{"compound": "elementary step CH3CH(CH3)OH(ads) → CH3CH(CH3)O(ads) + H(ads) on Mo(110) at a toluene precoverage of 1.1 nm⁻²", "system": "1.75 nm² cell", "method": "harmonic transition-state theory on rev-vdW-DF2", "remark": "this method missed its lab check on clean surfaces' barriers; may be too fast, as any rise to the separated fragments isn't counted", "log10 of the forward rate constant in s⁻¹ at 200 °C": 11.9, "log10 of the forward rate constant in s⁻¹ at 300 °C": 12.1, "log10 of the forward rate constant in s⁻¹ at 400 °C": 12.2}
{"compound": "reaction TiCpCl3* → TiCpCl2* + Cl* on Al-terminated γ-TiAl(110) precovered with 17.5 Al per nm²", "system": "1.37 nm² cell", "method": "harmonic transition-state theory on r2SCAN+rVV10//rev-vdW-DF2", "remark": "the same calculation in rev-vdW-DF2 missed its lab check on clean surfaces' barriers; the energy of spin polarization is rev-vdW-DF2's; an adsorbed state may be short-lived; the slab's lower magnetic state isn't used; may be too fast, as any rise to the separated fragments isn't counted", "log10 of the forward rate constant in s⁻¹ at 200 °C": 11.9, "log10 of the forward rate constant in s⁻¹ at 300 °C": 12.0, "log10 of the forward rate constant in s⁻¹ at 400 °C": 12.1}
{"compound": "H2O* → OH* + H*, Ru(10-15), 1.2 chd nm⁻² precoverage", "system": "1.69 nm² cell, chd: 1,3-cyclohexadiene", "method": "harmonic transition-state theory on rev-vdW-DF2", "remark": "this method missed its lab check on clean surfaces' barriers", "log10 of the forward rate constant in s⁻¹ at 200 °C": 8.3, "log10 of the forward rate constant in s⁻¹ at 300 °C": 9.0, "log10 of the forward rate constant in s⁻¹ at 400 °C": 9.6, "log10 of the reverse rate coefficient in s⁻¹ per surface site at 300 °C, for unit coverages of the reacting species": 1.5}
{"compound": "reaction Sc(MeCp)3* → Sc(cyclo[C(CH2)CHCHCHCH])(MeCp)2* + H* on Al/Sc-terminated Al3Sc(111) precovered with 2.0 (MeCp) per nm²", "system": "2.03 nm² cell", "method": "harmonic transition-state theory on optB88-vdW//rev-vdW-DF2", "remark": "the same calculation in rev-vdW-DF2 missed its lab check on clean surfaces' barriers; the surface itself rearranges; may be too fast, as any rise to the separated fragments isn't counted", "log10 of the forward rate constant in s⁻¹ at 200 °C": 4.5, "log10 of the forward rate constant in s⁻¹ at 300 °C": 6.0, "log10 of the forward rate constant in s⁻¹ at 400 °C": 7.1}
{"compound": "the reaction H2* → 2 H* on Al/Ni-terminated NiAl(110) precovered with 14.9 H per nm²", "system": "0.94 nm² cell", "method": "harmonic transition-state theory on RPBE//rev-vdW-DF2", "remark": "DFT didn't follow the whole path", "log10 of the forward rate constant in s⁻¹ at 200 °C": 4.8, "log10 of the forward rate constant in s⁻¹ at 300 °C": 5.7, "log10 of the forward rate constant in s⁻¹ at 400 °C": 6.4, "log10 of the reactive uptake coefficient at 300 °C, excluding site blocking by the layer": -5.6}
{"compound": "the reaction Ir(acac)(CO)2* → Ir(CH3C(O)CC(CH3)O)(CO)2* + H* on Ir(211) precovered with 7.7 NH per nm²", "system": "1.82 nm² cell, acac: acetylacetonate", "method": "harmonic transition-state theory on optB88-vdW//rev-vdW-DF2", "remark": "the same calculation in rev-vdW-DF2 missed its lab check on clean surfaces' barriers; it may split as it lands; the barrier may be far too high, as the path may not begin at the reactant's lowest pose; may be too fast, as any rise to the separated fragments isn't counted", "log10 of the forward rate constant in s⁻¹ at 200 °C": 7.2, "log10 of the forward rate constant in s⁻¹ at 300 °C": 8.5, "log10 of the forward rate constant in s⁻¹ at 400 °C": 9.3}
{"compound": "the reaction SiHC(CH3)(NCH3)2* → Me-amd* + SiH* on Ni/Si-terminated NiSi(010) (axes b < a < c)", "system": "Me-amd: N,N'-dimethylacetamidinate", "method": "harmonic transition-state theory on r2SCAN+rVV10//rev-vdW-DF2", "remark": "the same calculation in rev-vdW-DF2 missed its lab check on barriers", "log10 of the forward rate constant in s⁻¹ at 200 °C": 9.1, "log10 of the forward rate constant in s⁻¹ at 300 °C": 9.8, "log10 of the forward rate constant in s⁻¹ at 400 °C": 10.3, "log10 of the reverse rate coefficient in s⁻¹ per surface site at 300 °C, for unit coverages of the reacting species": -0.3}
{"compound": "the reaction Al(CH3CH(CH2)CH3)2* → Al(CH3CH(CH2)CH3)* + CH3CH(CH2)CH3* on Al/Cu-terminated η2-CuAl(001) (axes b < c < a)", "method": "harmonic transition-state theory on r2SCAN+rVV10//rev-vdW-DF2", "remark": "the same calculation in rev-vdW-DF2 missed its lab check on barriers", "log10 of the forward rate constant in s⁻¹ at 200 °C": 9.1, "log10 of the forward rate constant in s⁻¹ at 300 °C": 9.7, "log10 of the forward rate constant in s⁻¹ at 400 °C": 10.2, "log10 of the reverse rate coefficient in s⁻¹ per surface site at 300 °C, for unit coverages of the reacting species": 8.9}
{"compound": "the reaction Si2H6* → SiH3SiH2* + H* on Rh(111) precovered with 11.9 F per nm²", "system": "1.01 nm² cell", "method": "harmonic transition-state theory on optB88-vdW//rev-vdW-DF2", "remark": "the same calculation in rev-vdW-DF2 missed its lab check on clean surfaces' barriers; an adsorbed state may be short-lived; it may split as it lands; the saddle has no imaginary mode on a rigid slab; may be too fast, as any rise to the separated fragments isn't counted; a reactant or product has no intact minimum", "log10 of the forward rate constant in s⁻¹ at 200 °C": 11.3, "log10 of the forward rate constant in s⁻¹ at 300 °C": 11.5, "log10 of the forward rate constant in s⁻¹ at 400 °C": 11.7}
{"compound": "the reaction CHCC* → CCC* + H* on Al-terminated D023-ZrAl3(110)", "method": "harmonic transition-state theory on optB88-vdW//rev-vdW-DF2", "remark": "the same calculation in rev-vdW-DF2 missed its lab check on barriers", "log10 of the forward rate constant in s⁻¹ at 200 °C": 2.8, "log10 of the forward rate constant in s⁻¹ at 300 °C": 4.6, "log10 of the forward rate constant in s⁻¹ at 400 °C": 5.9, "log10 of the reverse rate coefficient in s⁻¹ per surface site at 300 °C, for unit coverages of the reacting species": 1.6}
{"compound": "the reaction Mo((CH3)3CN)2(N(CH3)2)2* → Mo((CH3)3CN)2(N(CH3)2)* + N(CH3)2* on Si-terminated tetragonal MoSi2(112) precovered with 3.6 I per nm²", "system": "1.65 nm² cell", "method": "harmonic transition-state theory on rev-vdW-DF2", "remark": "this method missed its lab check on clean surfaces' barriers; no saddle was found on the path; may be too fast, as any rise to the separated fragments isn't counted", "log10 of the forward rate constant in s⁻¹ at 200 °C": 3.6, "log10 of the forward rate constant in s⁻¹ at 300 °C": 5.5, "log10 of the forward rate constant in s⁻¹ at 400 °C": 6.7}
{"compound": "the reaction SiH2Br2* → SiH2Br* + Br* on Si-terminated HfSi(210) (axes b < c < a)", "method": "harmonic transition-state theory on RPBE//rev-vdW-DF2", "remark": "it probably has a faster way to split", "log10 of the forward rate constant in s⁻¹ at 200 °C": 11.2, "log10 of the forward rate constant in s⁻¹ at 300 °C": 11.4, "log10 of the forward rate constant in s⁻¹ at 400 °C": 11.5, "log10 of the reverse rate coefficient in s⁻¹ per surface site at 300 °C, for unit coverages of the reacting species": 5.6, "base-10 logarithm of the reactive sticking coefficient at 300 °C": 0.0}
{"compound": "reaction Ru(C6H6)(chd)* → Ru(chd)* + C6H6* on Al-terminated RuAl(100) precovered with 22.3 Ru per nm²", "system": "1.61 nm² cell, chd: 1,3-cyclohexadiene", "method": "harmonic transition-state theory on RPBE//rev-vdW-DF2", "remark": "the surface itself rearranges; an adsorbate's ring lies on the surface, and has nearly left its metal; it may split as it lands; the saddle has no imaginary mode on a rigid slab; the program warned about an electronic state; the search may have missed a lower arrangement of the layer; an earlier saddle may be higher; may be too fast, as any rise to the separated fragments isn't counted", "log10 of the forward rate constant in s⁻¹ at 200 °C": 11.3, "log10 of the forward rate constant in s⁻¹ at 300 °C": 11.5, "log10 of the forward rate constant in s⁻¹ at 400 °C": 11.7}
{"compound": "reaction TaH2(NH2)Cp2* → TaH2Cp2* + NH2* on N-terminated ε-TaN(10-11)", "method": "harmonic transition-state theory on r2SCAN+rVV10//rev-vdW-DF2", "remark": "the same calculation in rev-vdW-DF2 missed its lab check on barriers; the barrier may be too low, as DFT didn't follow the whole path", "log10 of the forward rate constant in s⁻¹ at 200 °C": 1.4, "log10 of the forward rate constant in s⁻¹ at 300 °C": 3.6, "log10 of the forward rate constant in s⁻¹ at 400 °C": 5.1}
{"compound": "surface reaction CH2CHCC_ads → CHCHCC_ads + H_ads on Ti5Si3(0001), Si/Ti termination", "method": "harmonic transition-state theory on rev-vdW-DF2", "remark": "this method missed its lab check on barriers; the program warned about an electronic state", "log10 of the forward rate constant in s⁻¹ at 200 °C": 2.9, "log10 of the forward rate constant in s⁻¹ at 300 °C": 4.6, "log10 of the forward rate constant in s⁻¹ at 400 °C": 5.9, "log10 of the reverse rate coefficient in s⁻¹ per surface site at 300 °C, for unit coverages of the reacting species": -2.6}
{"compound": "elementary step Si3H8* → SiH3SiH2SiH2* + H* on CoSi(100) (Co/Si termination, PF3 precoverage 4.3 nm⁻²)", "system": "1.17 nm² cell", "method": "harmonic transition-state theory on rev-vdW-DF2", "remark": "this method missed its lab check on clean surfaces' barriers", "log10 of the forward rate constant in s⁻¹ at 200 °C": 12.0, "log10 of the forward rate constant in s⁻¹ at 300 °C": 12.2, "log10 of the forward rate constant in s⁻¹ at 400 °C": 12.3, "log10 of the reactive uptake coefficient at 300 °C, excluding site blocking by the layer": 0.0}
{"compound": "HF(a) + O(a) → OH(a) + F(a) on Pt(111)", "method": "harmonic transition-state theory on RPBE//rev-vdW-DF2", "log10 k_fwd (s⁻¹ per site, unit coverages) at 200 °C": 4.0, "log10 k_fwd (s⁻¹ per site, unit coverages) at 300 °C": 5.3, "log10 k_fwd (s⁻¹ per site, unit coverages) at 400 °C": 6.2}
{"compound": "reaction W((CH3)3CN)2(N(CH3)2)2* → W((CH3)3CN)(N(CH3)2)2* + (CH3)3CN* on W(110)", "method": "harmonic transition-state theory on optB88-vdW//rev-vdW-DF2", "remark": "the same calculation in rev-vdW-DF2 missed its lab check on barriers", "log10 of the forward rate constant in s⁻¹ at 200 °C": 8.1, "log10 of the forward rate constant in s⁻¹ at 300 °C": 9.0, "log10 of the forward rate constant in s⁻¹ at 400 °C": 9.7, "log10 of the reverse rate coefficient in s⁻¹ per surface site at 300 °C, for unit coverages of the reacting species": -6.0, "base-10 logarithm of the reactive sticking coefficient at 300 °C": 0.0}
{"compound": "reaction AlH3(N(CH3)3)* → AlH3* + N(CH3)3* on Al-terminated θ-CuAl2(001) precovered with 1.1 iPr-amd per nm²", "system": "1.83 nm² cell, iPr-amd: N,N'-diisopropylacetamidinate", "method": "harmonic transition-state theory on r2SCAN+rVV10//rev-vdW-DF2", "remark": "the same calculation in rev-vdW-DF2 missed its lab check on clean surfaces' barriers; may be too fast, as any rise to the separated fragments isn't counted", "log10 of the forward rate constant in s⁻¹ at 200 °C": 5.5, "log10 of the forward rate constant in s⁻¹ at 300 °C": 6.9, "log10 of the forward rate constant in s⁻¹ at 400 °C": 7.9, "log10 of the reactive uptake coefficient at 300 °C, excluding site blocking by the layer": 0.0}
{"compound": "the reaction SiI2N(C(CH3)(NCH(CH3)2))(CH(CH3)2)* → iPr-amd* + SiI2* on Co/Si-terminated CoSi2(110)", "system": "iPr-amd: N,N'-diisopropylacetamidinate", "method": "harmonic transition-state theory on rev-vdW-DF2", "remark": "this method missed its lab check on barriers; further bonds break past the saddle", "log10 of the forward rate constant in s⁻¹ at 200 °C": 5.2, "log10 of the forward rate constant in s⁻¹ at 300 °C": 6.5, "log10 of the forward rate constant in s⁻¹ at 400 °C": 7.3}
{"compound": "splitting of surface-bound HI into adsorbed hydrogen and iodine atoms on Si-terminated Mo5Si3(110)", "method": "harmonic transition-state theory on rev-vdW-DF2", "remark": "this method missed its lab check on barriers", "log10 of the forward rate constant in s⁻¹ at 200 °C": 12.4, "log10 of the forward rate constant in s⁻¹ at 300 °C": 12.5, "log10 of the forward rate constant in s⁻¹ at 400 °C": 12.5, "log10 of the reverse rate coefficient in s⁻¹ per surface site at 300 °C, for unit coverages of the reacting species": -4.5, "base-10 logarithm of the reactive sticking coefficient at 300 °C": 0.0}
{"compound": "elementary step SiHCl3* → SiCl3* + H* on the Si termination of TaSi2(10-12) at 7.9 nm⁻² Cl precoverage", "system": "1.53 nm² cell", "method": "harmonic transition-state theory on r2SCAN+rVV10//rev-vdW-DF2", "remark": "the same calculation in rev-vdW-DF2 missed its lab check on clean surfaces' barriers; the surface itself rearranges; the layer rearranges into a lower form than its reference; counts from the reactant's rearranged layer; the top may be too high, as its layer is in a higher form than the reactant's; may include a further rebuilding of the surface; may be too fast, as any rise to the separated fragments isn't counted", "log10 of the forward rate constant in s⁻¹ at 200 °C": -6.4, "log10 of the forward rate constant in s⁻¹ at 300 °C": -3.2, "log10 of the forward rate constant in s⁻¹ at 400 °C": -0.9}
{"compound": "reaction AlH(CH3)2* → AlH(CH3)* + CH3* on Al/Ir-terminated IrAl(110) precovered with 7.8 Cl per nm²", "system": "1.02 nm² cell", "method": "harmonic transition-state theory on RPBE//rev-vdW-DF2", "remark": "an adsorbed state may be short-lived; it may split as it lands; the saddle has no imaginary mode on a rigid slab; the surface itself rearranges; the layer rearranges into a higher form than its reference, and a lower one may exist; the barrier may be too low, as DFT didn't follow the whole path", "log10 of the forward rate constant in s⁻¹ at 200 °C": 1.4, "log10 of the forward rate constant in s⁻¹ at 300 °C": 3.3, "log10 of the forward rate constant in s⁻¹ at 400 °C": 4.6}
{"compound": "SiH3CH3* → SiH2CH3* + H* on NbSi2(10-12), Si-terminated, 7.8 CH3O nm⁻² precoverage", "system": "1.53 nm² cell", "method": "harmonic transition-state theory on RPBE//rev-vdW-DF2", "remark": "the surface itself rearranges; an adsorbed state may be short-lived; the layer rearranges into a higher form than its reference, and a lower one may exist; the barrier may be far too high, as the top wasn't joined to the reactant; no saddle, as the path falls straight to the products; the reactant is unbound in this method, so this means little", "log10 of the forward rate constant in s⁻¹ at 200 °C": -11.9, "log10 of the forward rate constant in s⁻¹ at 300 °C": -8.1, "log10 of the forward rate constant in s⁻¹ at 400 °C": -5.3}